Simulation summary

Zr2IrRh3 in R-3m
functional: hybrid DFT (HSE06)
density of states N(E) averaged over approximately E$_F$ ± 0.2 eV: 0.772 states/eV per atom